DFT (PBEsol) gives C_i⁰ in Ca2PtAl3 [R-3m, No. 166] (24-atom simulation cell, with respect to the elemental phases) a ΔEf of 2.26 eV.

PET-OMat-S (machine-learned potential) gives Vac_Ca⁰ in Ca2Cu3Ge [P63/mmc, No. 194] (36-atom simulation cell, with respect to the elemental phases) a ΔEf of 1.18 eV.

r2SCAN meta-GGA gives Vac_Hf⁰ (8-fold site) in Hf3Rh4In [R-3m, No. 166] (32-atom simulation cell, with respect to the elemental phases) a ΔEf of 2.74 eV.

r2SCAN meta-GGA gives Li_i⁰ in RbLi2YCl6 [R-3, No. 148] (40-atom simulation cell, with respect to the elemental phases) a ΔEf of 1.27 eV.

DFT-LDA gives Vac_O⁰ in a sheet of CaOCl (24-atom simulation cell, with respect to the elemental phases) (remark: doubtful: it includes the strain energy of another functional's geometry) a ΔEf of 1.17 eV.

PBEsol+D3(BJ) predicts that Vac_O⁰ (site 1 of 3) in BaBiBO4 [P-1, No. 2] (28-atom simulation cell, with respect to the elemental phases) (remark: doubtful: it includes the strain energy of another functional's geometry) has a ΔEf of 5.76 eV.

DFT (PBEsol) predicts that Va_O⁰ (3-fold site) in ZrVO4 [P2/c, No. 13] (24-atom simulation cell, with respect to the elemental phases) has a ΔEf of 4.98 eV.

r2SCAN+SOC gives Ba_i⁰ in BaNbAs [P4/nmm, No. 129] (48-atom simulation cell, with respect to the elemental phases) a ΔEf of 2.21 eV.

rMS-RPBEl gives Mg_Au⁰ in Mg3Pt2Au [P4/mmm, No. 123] (54-atom simulation cell, with respect to the elemental phases) (remark: doubtful: it includes the strain energy of another functional's geometry) a ΔEf of 0.95 eV.

rVV10 gives a neutral N interstitial in IrCu2Al3 [P4/mmm] (24-atom cell, from the pure elements) (remark: doubtful: it includes the strain energy of another functional's geometry) a ΔEf of 1.12 eV.

HSE06 hybrid DFT predicts that Vac_N⁰ in NbMoN2 [P-6m2, No. 187] (36-atom simulation cell, with respect to the elemental phases) (remark: doubtful: it includes the strain energy of another functional's geometry) has a ΔEf of 1.25 eV.

HSE06 hybrid DFT predicts that Vac_Si⁰ (site 4 of 6) in Si11C [P-4m2, No. 115] (48-atom host supercell, Si-rich regime) (remark: doubtful: it includes the strain energy of another functional's geometry) has a ΔEf of 3.61 eV.